When MnFe2PdNi2 (110) (space group P4/mmm, #123) (7.4 Å slab) is calculated with r2SCAN+rVV10, the magnetic moment is 2.0 μ_B/atom.
When Fe3Pt2Ni2 (space group P-1, #2) is calculated with PBEsol, the magnetic moment is 1.5 μ_B/atom.
When CaMn2Bi2 (space group P21/m, #11) is calculated with r²SCAN (remark: not the ground state), the magnetic moment is 1.7 μ_B/atom.
We ran PBEsol on a film with its surfaces parallel to the (100) planes of NbPd (film thickness ~9 Å, plane indexed on the ordered lattice, V replacing the outermost Nb atoms) and found that its magnetic moment is 0.2 μ_B/atom.
When AgCrTe2 (space group R-3m, #166) is calculated with r2SCAN+rVV10, the magnetic moment is 0.8 μ_B/atom.
We ran r2SCAN+SOC on NaCl-type NpTe and found that its magnetic moment is 2.1 μ_B/atom.
When the (010) surface of FePd6Au5 (space group Cmmm) (17.9 Å film) is calculated with r²SCAN, the magnetic moment is 0.4 μ_B/atom.
We ran HSE06 on a (100) film of CaScTaIr2 (about 9 Å thick, with Rh for the outermost Ir) and found that its magnetic moment is 0.1 μ_B/atom.
We ran r2SCAN+rVV10 on BaCoO3 (100) (space group Cmcm, #63) (11.4 Å slab) and found that its magnetic moment is 0.6 μ_B/atom.
We ran vdW-DF on a two-dimensional crystal of InSnCrF6 (space group P3, #143) (layer number N = 1) and found that its magnetic moment is 0.3 μ_B/atom.
When FeCo5Ni6 (space group Immm, #71) is calculated with r²SCAN, the magnetic moment is 1.4 μ_B/atom.
When MoCo8 (space group I4/mmm, #139) is calculated with PBEsol, the magnetic moment is 1.0 μ_B/atom.